Crystal & Space group & Theory & Result \\
\hline
C$_8$H$_{17}$Cl$_4$N$_3$O$_4$Sn & No. 46 & r²SCAN+rVV10 & average N Bader charge -1.15 e; average H Bader charge 0.21 e; average Sn Bader charge 2.31 e; average C Bader charge 0.64 e; average O Bader charge -1.25 e; average Cl Bader charge -0.65 e \\
Ni3Sn & P63/mmc & r2SCAN meta-GGA & average Ni Bader charge -0.18 e; average Sn Bader charge 0.54 e \\
Bi2WO6 & Cmc21 & r2SCAN meta-GGA & average Bi Bader charge 2.00 e; average W Bader charge 3.10 e; average O Bader charge -1.18 e \\
TlAuPaTe4 & P21/m & r²SCAN+rVV10 & average Tl Bader charge 0.53 e; average Au Bader charge -0.39 e; average Pa Bader charge 1.86 e; average Te Bader charge -0.50 e \\
Sc4InGaO & Cmcm & r2SCAN meta-GGA & average Sc Bader charge 1.48 e; average In Bader charge -2.17 e; average Ga Bader charge -2.20 e; average O Bader charge -1.54 e \\
Cu7 Pd3 & No. 12 & r2SCAN meta-GGA & average Pd Bader charge -0.35 e; average Cu Bader charge 0.15 e \\
La1 Rb4 Te8 Y3 & No. 166 & r²SCAN+rVV10 & average Rb Bader charge 0.78 e; average La Bader charge 1.75 e; average Y Bader charge 1.89 e; average Te Bader charge -1.32 e \\
Bi2 Mg2 Sr1 & No. 164 & r²SCAN+rVV10 & average Sr Bader charge 1.42 e; average Mg Bader charge 1.52 e; average Bi Bader charge -2.23 e \\
Co2Pt & Cmcm & r2SCAN meta-GGA & average Co Bader charge 0.35 e; average Pt Bader charge -0.70 e \\
Cu2 Mg5 Sr1 & No. 71 & r2SCAN meta-GGA & average Sr Bader charge 1.33 e; average Mg Bader charge 1.05 e; average Cu Bader charge -3.29 e \\
Ru1 S1 Se1 & No. 31 & r2SCAN meta-GGA & average Ru Bader charge 0.55 e; average Se Bader charge -0.12 e; average S Bader charge -0.44 e \\
Na2CeAcSe4 & P2/m & r²SCAN+rVV10 & average Na Bader charge 0.86 e; average Ce Bader charge 1.81 e; average Ac Bader charge 1.98 e; average Se Bader charge -1.38 e \\
C$_{12}$H$_{11}$Br$_2$HgN$_9$O & No. 2 & r²SCAN+rVV10 & average Hg Bader charge 0.81 e; average C Bader charge 0.65 e; average O Bader charge -1.23 e; average N Bader charge -0.98 e; average H Bader charge 0.22 e; average Br Bader charge -0.45 e \\
Mn1 Sc1 Se3 & No. 12 & r2SCAN meta-GGA & average Mn Bader charge 1.21 e; average Sc Bader charge 1.78 e; average Se Bader charge -1.00 e \\
Ca1 Cl6 K2 & No. 12 & r²SCAN+rVV10 & average K Bader charge 0.86 e; average Ca Bader charge 1.61 e; average Cl Bader charge -0.56 e \\
Ga6 La4 O15 & No. 46 & r2SCAN meta-GGA & average La Bader charge 2.22 e; average Ga Bader charge 1.91 e; average O Bader charge -1.35 e \\